DFT results

Compound, Symmetry, System, Functional, Result
Ti₄SiC₂, Cmcm, -, r2SCAN, E_surf for the lowest-energy termination of the most easily formed face in the C-rich limit 1.96 J/m²; electron work function for the energetically most favorable surface orientation and termination in the carbon-rich limit 4.16 eV
HfV₃C, Pnma, -, r2SCAN, E_surf for the lowest-energy termination of the most easily formed face in the C-rich limit 2.37 J/m²; electron work function for the energetically most favorable surface orientation and termination in the carbon-rich limit 3.66 eV
Ti2Al4C5, R-3m, rich: C, r2SCAN, E_surf for the lowest-energy termination of the most easily formed face in the C-rich limit 1.12 J/m²; electron work function for the energetically most favorable surface orientation and termination in the carbon-rich limit 3.88 eV
ZrNb₂C₂, R-3m, rich: C, r2SCAN, E_surf for the lowest-energy termination of the most easily formed face in the C-rich limit 2.13 J/m²; electron work function for the energetically most favorable surface orientation and termination in the carbon-rich limit 4.02 eV
Ti2V2C3, C2/m, -, r2SCAN, E_surf for the lowest-energy termination of the most easily formed face in the C-rich limit 2.13 J/m²; electron work function for the energetically most favorable surface orientation and termination in the carbon-rich limit 4.14 eV
Ti₄AgC₃, P6₃/mmc, rich: C, PBEsol, E_surf for the lowest-energy termination of the most easily formed face in the C-rich limit 0.82 J/m²; electron work function for the energetically most favorable surface orientation and termination in the carbon-rich limit 3.56 eV
HfTa2C3, Immm, -, r2SCAN, E_surf for the lowest-energy termination of the most easily formed face in the C-rich limit 1.79 J/m²; electron work function for the energetically most favorable surface orientation and termination in the carbon-rich limit 3.34 eV
ScNbC₂, R-3m, -, r2SCAN, E_surf for the lowest-energy termination of the most easily formed face in the C-rich limit 1.53 J/m²; electron work function for the energetically most favorable surface orientation and termination in the carbon-rich limit 4.16 eV
Ti₄TaC₄, C2/m, rich: C, r2SCAN, E_surf for the lowest-energy termination of the most easily formed face in the C-rich limit 2.41 J/m²
HfNb₃C₄, Pm-3m, -, r2SCAN, E_surf for the lowest-energy termination of the most easily formed face in the C-rich limit 1.67 J/m²; electron work function for the energetically most favorable surface orientation and termination in the carbon-rich limit 3.42 eV
Zr₃CdC₂, P6₃/mmc, -, r2SCAN, E_surf for the lowest-energy termination of the most easily formed face in the C-rich limit 0.88 J/m²; electron work function for the energetically most favorable surface orientation and termination in the carbon-rich limit 4.10 eV
Mo2GaC MAX phase, P63/mmc, -, r2SCAN, E_surf for the lowest-energy termination of the most easily formed face in the C-rich limit 1.63 J/m²; electron work function for the energetically most favorable surface orientation and termination in the carbon-rich limit 4.29 eV
Ti₄WC₅, R-3m, -, r2SCAN, E_surf for the lowest-energy termination of the most easily formed face in the C-rich limit 1.62 J/m²; electron work function for the energetically most favorable surface orientation and termination in the carbon-rich limit 4.07 eV
Hf₂GaC, P6₃/mmc, -, r2SCAN, E_surf for the lowest-energy termination of the most easily formed face in the C-rich limit 1.76 J/m²; electron work function for the energetically most favorable surface orientation and termination in the carbon-rich limit 4.46 eV
Ta₂Al₄C₅, R-3m, -, r2SCAN, E_surf for the lowest-energy termination of the most easily formed face in the C-rich limit 1.14 J/m²; electron work function for the energetically most favorable surface orientation and termination in the carbon-rich limit 3.67 eV
TaNb₂C₂, R-3m, -, r2SCAN, E_surf for the lowest-energy termination of the most easily formed face in the C-rich limit 2.12 J/m²; electron work function for the energetically most favorable surface orientation and termination in the carbon-rich limit 4.05 eV